Calculated properties

According to r²SCAN+rVV10, Cu3As2 (#155) has an E_form of 0.05 eV per atom.
At the r2SCAN level, Fe4Be23B4 (#166) shows an E_form of -0.07 eV per atom.